Within DFT-r2SCAN, tetragonal Ni₇Ta (space group I4/mmm) (remark: the magnetic order is undecided) is found to have a magnetic moment of 0.28 μ_B/atom.